DFT results

Calculations on AcCmO3 (Pnma) with DFT-r2SCAN yield a bulk modulus of 129 GPa.
Calculations on Tl2HgO2 (C2/m) with r2SCAN+rVV10 yield a bulk modulus of 23 GPa.
Calculations on Ag1 Rb2 Se4 V1 (Fddd, orthorhombic) with DFT-PBE yield a net magnetic moment of 0.00 μB per atom.
With DFT-r2SCAN, we obtain for Ir2 Np1 Si2 (I4/mmm, tetragonal) a volume of 16.8 Å³ per atom.
With DFT-r2SCAN, we obtain for As1 Ba3 Te1 (Fddd, orthorhombic) a largest atomic moment of 0.04 μB, a magnetisation of 0.05 T, a size of the spin polarisation at Fermi level of 34 % and a lead of parallel spins over the best other order of 27 meV per magnetic atom.
With r2SCANh, we obtain for Al1 Li1 P2 (P-42_1m, tetragonal) a theoretical band gap of 1.89 eV.
Calculations on K2 P2 Pd1 (Cmcm, orthorhombic) with r2SCAN+rVV10 yield a largest atomic moment of 0.10 μB, a magnetisation of 0.06 T and a size of the spin polarisation at Fermi level of 24 %.
Calculations on Nb1 Si1 Ti1 (P-62m, hexagonal) with DFT-r2SCAN yield a volume of 16.2 Å³ per atom.
With DFT-r2SCAN, we obtain for Cr1 N2 Y1 (R-3m, rhombohedral) a largest atomic moment of 2.42 μB, a magnetisation of 0.00 T and a lead of parallel spins over the best other order of -83 meV per magnetic atom.
Calculations on Cr1 O1 (P4_2/mmc, tetragonal) with r2SCAN+U yield a largest atomic moment of 2.87 μB, a magnetisation of 0.00 T and a lead of parallel spins over the best other order of -274.9 meV per magnetic atom.
With r2SCAN+rVV10, we obtain for MnRe2O8 (P-3m1) a largest atomic moment of 4.09 μB, a magnetisation of 0.00 T and a lead of parallel spins over the best other order of -8 meV per magnetic atom.
Calculations on Br1 Rb5 Te2 (R3m, rhombohedral) with DFT-HSE06 yield a theoretical least direct gap of 2.61 eV.
With DFT-r2SCAN, we obtain for LiTbMg5 (I-4m2) a volume of 23.5 Å³ per atom.
Calculations on pyrite-type OsSe2 with HSE06+D3 yield a theoretical least direct gap of 0.91 eV and a density of 11.39 g/cm³.
Calculations on Au1 Bi1 Sr1 (P6_3/mmc, hexagonal) with DFT-r2SCAN yield a theoretical band gap of 0.00 eV.
Calculations on Au1 Mn2 Ni1 Sb2 (R3m, rhombohedral) with DFT-r2SCAN yield a theoretical band gap of 0.00 eV.
With r2SCAN+U, we obtain for NiGa2O4 (Imma) a net magnetic moment of 0.00 μB per atom.
Calculations on Ba1 F2 Sr1 Te1 (P4/nmm, tetragonal) with r2SCAN+rVV10 yield a net magnetic moment of 0.00 μB per atom.
With DFT-HSE06, we obtain for half-Heusler ScPdSb (F-43m) a theoretical least direct gap of 1.42 eV.
Calculations on Ir1 W1 (P4/mmm, tetragonal) with DFT-r2SCAN yield a bulk modulus of 363 GPa.
With r2SCAN+rVV10, we obtain for Cs1 K2 O8 Sc1 V2 (P-3m1, trigonal) a shear modulus of 39.4 GPa and a Young's modulus of 97.9 GPa.
With DFT-r2SCAN, we obtain for Na1 Nb2 O4 (Pmm2, orthorhombic) a theoretical band gap of 0.00 eV.
With r2SCAN+rVV10, we obtain for Au1 Ba2 Bi6 (Fm-3m, cubic) a volume of 33.4 Å³ per atom.
Calculations on BaZnOTe (R3m) with DFT-HSE06 yield a theoretical least direct gap of 2.95 eV, a density of 5.51 g/cm³ and an energy above competing phases of 26 meV/atom.